1. Co [#225], pair of substitutional manganese (replacing cobalt) and interstitial nitrogen atoms, supercell with 108 lattice sites: r2SCAN (remark: not checked against measurements; r2SCAN overstates cobalt's moment; the functionals find different magnetic states) binding energy (of the most stable configuration found, positive if they attract) 0.325 eV
2. monoclinic ZrO2 [P21/c], Ga on Zr's site next to N on O's site, charge -1, spin 1/2, on the O site with 3 Zr at a mean 2.09 Å, about C1 symmetry, nucleus: O with 3 Zr at 2.04 to 2.17 Å, 2.96 Å from the atom with the most spin: r2SCAN on HSE06 geometries (remark: this charge is never the stable one; in a test radical the isotropic part was over 25% off the all-electron value) isotropic ¹⁷O hyperfine coupling a -6.68 MHz, axial ¹⁷O hyperfine coupling b (A∥ = a + 2b) -4.16 MHz
3. gas-phase ion-pair formation e⁻ + Cu(nacnac)(NCMe) → Cu(NCMe)⁻ (as loosely held pieces) + nacnac⁺ (rearranged) + e⁻, NCMe: acetonitrile, nacnac: N,N'-dimethyl-2,4-pentanediiminato: B2GP-PLYP-D3(BJ)//ωB97X-D3(BJ) (remark: not checked against measurements) thermochemical threshold energy at 0 K 7.63 eV
4. OH/NH-terminated β-Si$_3$N$_4$(0001) (6.0 OH nm⁻², 6.0 NH nm⁻²), band of the Si-O stretch of OH bonded to Si (3 modes per cell) at the reacting site before the step O-H* + HfCl4 → O-HfCl3* + HCl, 1.5 nm² supercell: HSE06-D3(BJ) (remark: not checked against measurements) infrared intensity (per cell, field normal to the surface) 100 km/mol
5. monoclinic HfO$_2$, F$_{O}$–Nb$_{Hf}$ complex, charge -1, spin 1/2, on the O site with 3 Hf at a mean 2.08 Å, about C1 symmetry, nucleus: Hf with 7 O at 2.01 to 2.29 Å, 4.01 Å from the atom with the most spin: HSE06 (remark: hardly checked against measurements for such a metal; this charge is never the stable one; the isotropic part lacks core polarization) isotropic ¹⁷⁷Hf hyperfine coupling a 6.31 MHz, axial ¹⁷⁷Hf hyperfine coupling b (A∥ = a + 2b) 0.20 MHz
6. product complex of the gas-phase protolysis Rh(hfac)(CO)2 + CH3CH(CH3)OH → Rh(CH3CH(CH3)O)(CO)2 + Hhfac, singlet; Hhfac: hexafluoroacetylacetone (enol), hfac: hexafluoroacetylacetonate: ωB97X-D3(BJ) O-H Mayer bond order (additional bond between the two reactants) 0.12, total Hirshfeld charge on the first reactant's atoms 0.00 e
7. MgAl$_2$O$_4$ spinel, Hf$_{Mg}$ defect: HSE06 distance from the Hf atom to its nearest neighbour, O (charge -1) 1.98 Å, displacement of the Hf atom from the lattice site (charge -1) 0.21 Å
8. scission of Al(CH$_3$)$_2$Cl$_2$* into Al(CH$_3$)Cl$_2$* and CH$_3$* on Al-terminated ZrAl$_3$ (110) in the D0₂₃ (ZrAl3-type) structure: harmonic transition-state theory on r2SCAN+rVV10//rev-vdW-DF2 (remark: the same calculation in rev-vdW-DF2 missed its lab check on barriers; the saddle is mainly another motion than the bond's breaking; further bonds break past the saddle) log10 of the forward rate constant in s⁻¹ (200 °C) 6.8, log10 of the forward rate constant in s⁻¹ (300 °C) 7.8, log10 of the forward rate constant in s⁻¹ (400 °C) 8.5, log10 of the backward rate constant in s⁻¹ (300 °C, per site at unit coverages) 3.7
9. SnF$_4$(001) facet, reaction SnI3* + F* → Sn vacancy + SnFI3(g) at a top Sn atom (originally bonded to 6 F), surface unit cell of 1.65 nm²: ωB97M-V//r2SCAN+rVV10 (remark: not checked against measurements; a state may be metastable) desorption energy of the etch product 2.10 eV
10. regular near-interfacial C-C bond in SiO$_2$-on-4H-SiC model 4 (polar basal planes), 1.1 Å into the 4H-SiC from interface 1, the Si face, (0001), of 4H-SiC against SiO2, total charge 0, reaction: C-C + H2S → C-SH + H-C: HISS (remark: one path at one site in one model; an end point may not be fully relaxed; the path dips below its end; not checked against measurements) energy of the final state relative to the neutral site alone and H2S in the gas 2.87 eV
11. reaction NiCp(NO)* → Ni(cyclo[CCHCHCHCH])(NO)* + H* on Si-terminated NiSi2(111) precovered with 2.6 N(CH3)2 per nm², 1.15 nm² surface supercell: optB88-vdW//rev-vdW-DF2 (remark: the same calculation in rev-vdW-DF2 missed its lab check on clean surfaces' barriers; the barrier may be too low, as DFT didn't follow the whole path; it binds differently on the clean surface) energy of the transition state less that on the clean surface, both relative to the gas 0.40 eV
12. H$_2$O* on Rh(100): r2SCAN+rVV10//rev-vdW-DF2 (remark: the same calculation in rev-vdW-DF2 missed its lab check on binding energies) harmonic free energy of adsorption at 10 Pa (200 °C) 0.37 eV, harmonic free energy of adsorption at 10 Pa (300 °C) 0.57 eV, harmonic free energy of adsorption at 10 Pa (400 °C) 0.77 eV